First-principles data

With HSE06 ΔSCF on r²SCAN+rVV10 geometries, we obtain for an N atom (bonded to 2 C and Hf, and to Si of the surface; one of 2 alike) of intact adsorbed HfCp(NMe2)3 on unpassivated silicon (100) in the p(2×2) tilted-dimer structure (at a coverage of 0.85/nm²) (remark: not checked against measurements; partly dissociated, with a bond stretched by over 18%) a core-level N 1s binding-energy shift (relative to N bonded to 2 C and Hf in gaseous HfCp(NMe2)3) of 1.94 eV.
Calculations on the reaction H* + H* → H2(g) (recombinative desorption) at two bonded surface atoms (Ge-H and Ge-H) on H-covered Si(110) (1.25 nm² cell) with rev-vdW-DF2//r²SCAN+rVV10 (remark: not checked against measurements; other bonds change too; the surface rearranged as it relaxed) yield a reaction energy (to the separated products) of 1.16 eV, a reaction energy (to the adsorbed products, before desorption) of 1.11 eV and a desorption energy of the gaseous product of 0.05 eV.
With RPBE//rev-vdW-DF2, we obtain for the reaction SiH2CH3* → SiHCH3* + H* on Ni-terminated δ-Ni2Si(100) (axes b < a < c) (remark: not checked against measurements) a reaction energy (each species adsorbed separately) of 0.34 eV.
With HSE06 on r²SCAN geometries, we obtain for an O atom (bonded to 2 Ga and 2 Zn; 3.09 Å from the defect) at an O vacancy holding one H (charge +1; as H on metal; the missing O was bonded to 4 Zn; nearest metals Zn at 1.8 Å, Zn at 1.9 Å, Zn at 1.9 Å, Zn at 2.7 Å and Ga at 3.8 Å) in amorphous GaZnO_x (Ga/Zn = 1/5) (remark: such values missed their lab check; a learned potential made the glass) a quadrupole coupling C_Q of ¹⁷O of 2.47 MHz.
Calculations on an In atom (neighbours O at 2.17, 2.17, 2.18, 2.19, 2.25 and 2.25 Å; nearest metal Zn at 2.98 Å; 4.71 Å from the defect) at an O vacancy (charge +1; the missing O was bonded to 4 Zn; nearest metals Zn at 1.9 Å, Zn at 2.0 Å, Zn at 2.3 Å, Zn at 2.5 Å and Zn at 2.6 Å) in amorphous In-Ga-Zn oxide (In:Ga:Zn = 1:3:6) with r²SCAN (remark: not checked against measurements; a learned potential made the glass; it may ionize in a larger cell; this method's Ga and In couplings were 30 to 70% too small in two measured radicals; the isotropic part lacks core polarization; this form is never the stable one in HSE06) yield an isotropic ¹¹⁵In hyperfine coupling of 130 MHz, a principal ¹¹⁵In hyperfine value (smallest in size) of 129 MHz, a principal ¹¹⁵In hyperfine value (middle in size) of 129 MHz and a principal ¹¹⁵In hyperfine value (largest in size) of 131 MHz.
With r²SCAN, we obtain for an In atom (bonded to 6 O; 3.94 Å from the defect) at an O vacancy (charge 0; the missing O was bonded to 3 In and 1 Zn; nearest metals Zn at 1.9 Å, In at 2.1 Å, In at 2.2 Å, In at 2.7 Å and Zn at 3.3 Å) in amorphous In-Zn oxide (In:Zn = 1:1) (remark: such values missed their lab check, which had only other elements; a learned potential made the glass; the structure isn't a minimum in HSE06; it may ionize in a larger cell) a quadrupole coupling C_Q of ¹¹⁵In of -174 MHz and a field-gradient asymmetry η of 0.23.
With HISS, we obtain for interstitial H in amorphous InGaZnO4 of low density (4.75 g/cm³) (Fermi level at the conduction band minimum, against ½H2) (remark: a learned potential made the glass; not checked against measurements; some of its traps are shallow in r2SCAN, and may ionise in a larger cell) a standard deviation over sites of the formation energy (charge -1) of 0.39 eV.
With rev-vdW-DF2, we obtain for the reaction Rh(acac)3* + O* → Rh(CH3C(O)CHC(CH2)O)(acac)2* + OH* on Rh(111) precovered with 5.1 O per nm² (1.57 nm² cell, acac: acetylacetonate) a C-H distance in the transition state (breaking bond) of 1.30 Å, a H-O distance in the transition state (forming bond) of 1.30 Å, a magnitude of the transition state's imaginary frequency (rigid slab) of 1193 cm-1, a net Bader charge on the adsorbate in the transition state of -0.91 e and a zero-point correction to the forward barrier of -0.14 eV.
With r²SCAN, we obtain for a Zn atom (with a share of the trapped electrons; neighbours O at 1.95, 1.98 and 2.13 Å; nearest metal In at 2.72 Å; 1.77 Å from the defect) at an O vacancy (charge 0; the missing O was bonded to 3 In and 1 Zn; nearest metals Zn at 1.8 Å, In at 2.1 Å, In at 2.6 Å, In at 2.7 Å and Ga at 3.1 Å) in amorphous In-Ga-Zn-O (In:Ga:Zn = 4:2:3) (remark: a learned potential made the glass) a gain of s electrons in the atom's sphere (relative to the same atom without the defect) of 0.05.
With r²SCAN-D4//ωB97X-D3(BJ), we obtain for the gas-phase dissociative electron attachment e⁻ + TiCp(NMe2)3 → Ti(NMe2)3⁻ + Cp (remark: not checked against measurements; a ground state's spin is unsure) a thermochemical threshold energy at 0 K of 3.35 eV.
With scalar-relativistic PBE0, we obtain for an isolated pair of neutral Cd and Ir atoms (lowest electronic state found, relative to the separate atoms) (remark: not checked against measurements) an interaction energy (0.9 Å apart) of 449.3 eV and an interaction energy (1 Å apart) of 281.4 eV.
Calculations on the reaction Hf* + 4 Cl* + 4 H2(g) → Hf vacancy + HfH4(g) + 4 HCl(g) at a top Hf atom (originally bonded to 4 O and 3 Cl) on Cl-covered monoclinic HfO2(-111), 9.2 Cl atoms/nm² (1.31 nm² surface cell) with ωB97M-V//r²SCAN+rVV10 (remark: r2SCAN+rVV10 missed its lab check on which materials etch; includes the strain of a crowded layer; may include a rearrangement of the surface) yield an overall reaction energy per atom removed of 10.03 eV.
Calculations on Si nitride Si-N scission by H3PO4 (Si(NH2)(OH)2-NHSiH3 cluster, aqueous phase) (explicit solvation by 3 further H2O, 1 mol dm⁻³ etchant, by an associative mechanism) with r²SCAN-D4/SMD//B3LYP-D4 (remark: this method missed its lab check; probably overstates the barrier, as another protonated group would leave first; ωB97M-V's Si-N barriers are far below those from measured etch rates) yield a Gibbs energy barrier at 25 °C (largest rise from the reactants or any minimum reached first) of 24.3 kJ/mol and a log10 of the Eyring rate per bond in s⁻¹ (25 °C, 1 mol/L of etchant) of 8.5.
Calculations on the reaction [C4H10O3P]* + Mo(cht)(CO)3 → [C4H10O3P]Mo(cht)(CO)2* + CO (Mo(cht)(CO)3 = tricarbonyl(cycloheptatriene)molybdenum) at a full inhibitor layer of butylphosphonic acid (bound by BuPO3H2 + OH* → PC4H10O3* + H2O; 3.4 per nm²), less one molecule per cell, on amorphous SiO2 film surface with an areal OH density of 4.1/nm² (1.45 nm² supercell) with HSE06-D3(BJ)//r²SCAN+rVV10 (remark: not checked against measurements; an unconfirmed saddle; one patch of a glass that a learned potential made; the slab has a lower form) yield a transition-state energy (relative to the separated reactants) of 0.62 eV and an activation barrier (from the adsorbed state) of 1.33 eV.
With HSE, we obtain for an As dangling bond (backed by two Ga) with added H near the interface of Al2O3 on As-terminated GaAs(001) (top interface Al2O3/GaAs(001) with As termination, no. 1, 0.7 Å on the GaAs side) (remark: one site in one model; a lower structure may be missing; not checked against measurements) a binding energy (positive if bound) relative to interstitial H 7.3 Å into the GaAs (Fermi level at the VBM of GaAs) of 0.26 eV, a binding energy (positive if bound) relative to interstitial H 7.3 Å into the GaAs (Fermi level at mid-gap of GaAs) of 1.51 eV and a binding energy (positive if bound) relative to interstitial H 7.3 Å into the GaAs (Fermi level at the CBM of GaAs) of 1.16 eV.
With r²SCAN, we obtain for a Zn atom (bonded to 4 O; to 5 O without the defect; 3.03 Å from the defect) at an O vacancy holding two H (charge 0; as two H on metals; the missing O was bonded to 1 In and 2 Zn; nearest metals Zn at 2.2 Å, In at 2.2 Å, Zn at 2.4 Å, In at 2.9 Å and Zn at 3.2 Å) in amorphous In-Ga-Zn oxide (In:Ga:Zn = 2:1:3) (remark: not checked against measurements; a learned potential made the glass; with the core hole its sign may differ) an initial-state Zn 1s binding-energy shift (relative to its element's mean in the defect-free film) of -0.62 eV and an initial-state Zn 1s binding-energy shift (relative to the same atom without the defect) of 0.15 eV.
Calculations on the splitting of the silicon model compound SiH2(OH)-SiH2SiH3 at the Si-Si bond by HF in water (explicit solvation by 3 further H2O, 1 mol dm⁻³ etchant, by an associative mechanism) with ωB97M-V/C-PCM//B3LYP-D4 (remark: this method missed its lab check; the change with temperature is unreliable) yield a log10 of the Eyring rate per bond in s⁻¹ (80 °C, 1 mol/L of etchant) of -1.0.
With HSE06-D3(BJ)//r²SCAN+rVV10, we obtain for the reaction O-H* + SiMe2Cl2 → O-SiMe2Cl* + HCl (SiMe2Cl2 = dichlorodimethylsilane) on amorphous Al2O3 film surface with an areal OH density of 7.2/nm² (1.11 nm² supercell) (remark: r2SCAN+rVV10 missed its lab check on barriers; one patch of a glass that a learned potential made; the slab has a lower form) an activation barrier (from the adsorbed state) of 0.04 eV and a transition-state energy (relative to the separated reactants) of -0.95 eV.
Calculations on H2S adsorbed on bare WC(0001), ending in W (coverage 1.14 per nm², intact) with RPBE (remark: at best metastable, as a reacted form is lower in r2SCAN+rVV10) yield a shortest bond from adsorbate S to surface W of 2.49 Å.
With RPBE + transition-state theory with r²SCAN vibrations, we obtain for the Zr vacancy on Si/Zr-terminated C49 ZrSi2(001) (ideal cut) (remark: the same calculation in r2SCAN missed its lab check on pure metals' adatoms; its lowest form is Si vacancy plus Si on Zr's site; a lower path may exist; a lower form of the defect may exist; may not be converged with the cell's size; this ideal face wouldn't be stable in equilibrium; an unusually large prefactor, for which the harmonic approximation is untested) a log10 of the defect's own diffusion coefficient in cm²/s at 300 °C (along [100]) of -19.0, a log10 of the surface mass-transport diffusivity δD in cm³/s at 100 °C (along [100], stoichiometric crystal) of -41.9, a log10 of the surface mass-transport diffusivity δD in cm³/s at 300 °C (along [100], stoichiometric crystal) of -30.0 and a log10 of the surface mass-transport diffusivity δD in cm³/s at 400 °C (along [100], stoichiometric crystal) of -26.6.
Calculations on F_O in rutile TiO2 [P4_2/mnm] (charge 0, spin 1/2, about Cs symmetry, nucleus: Ti with 5 O at 1.98 to 2.04 Å and 1 F at 2.08 Å, with the most spin) with HSE (remark: not checked against measurements) yield a quadrupole coupling eQVzz/h of ⁴⁷Ti of 26.6 MHz and a field-gradient asymmetry η of 0.86.
Calculations on the (100) 180° domain wall in orthorhombic Pca21 Hf0.5Zr0.5O2 (with the tetragonal pattern kept and the polar layers in register, cations ordered in planes that alternate along c, at +1% biaxial strain across the polar axis) with r²SCAN+rVV10 (remark: not checked against measurements; the cell's two walls differ) yield a wall energy of 227.6 mJ/m², a barrier for the whole wall to move one step (with oxygen staying in its cation tetrahedron) of 108.1 mJ/m² and a field that removes the barrier for the whole wall to move at 0 K (with oxygen staying in its cation tetrahedron) of 13 MV/cm.
With scalar-relativistic Hartree-Fock, we obtain for an isolated system of one neutral technetium atom and one neutral silver atom (different orbitals for different spins, lowest state found) (remark: unlike r2SCAN's) a net number of unpaired spins (2.4 Å apart) of 6.
With r²SCAN+rVV10//rev-vdW-DF2, we obtain for MoOCl3 adsorbed on Mo(110) precovered with 5.3 O per nm² (1.12 nm² cell) (remark: the same calculation in rev-vdW-DF2 missed its lab check on clean surfaces; it may split as it lands) an adsorption energy (negative if bound) of -4.77 eV.